Simulation summary

Calculations on the (100) facet of Br₂HK [I4/mcm] (10.9-Å-thick slab) with HISS+SOC (remark: doubtful: it includes the strain energy of another functional's geometry) yield a surface energy of 0.1 J/m².
With SevenNet-0 (machine-learned potential), we obtain for NiPdSn₂ [P3̄m1] a volume of 19 Å³ per atom.
With PBEsol, we obtain for Lu on the Sc site (Lu_{Sc}) in ScTi₃ [P6₃/mmc] (sublattice concentration 1/6) a substitution energy of 0.3 eV.
With r2SCAN+SOC, we obtain for Y on the Ti site (Y_{Ti}) in γ-AlTi [P4/mmm] (sublattice concentration 1/16) a substitution energy of 1.1 eV.
With PBEsol, we obtain for the (001) facet of Ag₅Sc₆Sn [Immm] (7.2-Å-thick slab) a work function of 3.7 eV.
Calculations on a neutral vacancy on the As sublattice (V_{As}) (3-fold site) in As₃Ba₂Cd₂ [C2/m] (relative to the pure elements, supercell of 42 atoms) with r²SCAN (remark: doubtful) yield a formation energy of 2.4 eV.
Calculations on a neutral vacancy on the P sublattice (V_{P}) (site 1 of 2) in CaNa₂O₇P₂ [P1̄] (48-atom simulation cell) with HSE06 yield a calculated gap between filled and empty levels of 2.785 eV, a net spin moment of the cell of 5 μB and a largest spin moment on one atom of 1.487 μB.
Calculations on SrCuNiF6 [C2] with r2SCAN+rVV10 (remark: doubtful) yield an electron effective mass of 8.79 electron masses.